DFT results

[EAM (force field)] Fe2PtPd3Ni2 in No. 25, biaxially strained by +0.8% in the (001) plane: strain energy E_s = 0.697 meV/atom, average in-plane stress (tensile positive) = 1.050 GPa
[DFT-PBE] cristobalite-type BAsO4 in No. 82: lowest Γ-point phonon frequency excluding acoustic modes (imaginary reported as negative) = 198.2 1/cm, mean high-frequency relative permittivity = 3.063, n_avg (long-wavelength limit, mean over directions) = 1.750, refractive index difference n_e − n_o = 0.026 [experiment: refractive index = 1.68 (tetragonal, at 589 nm)]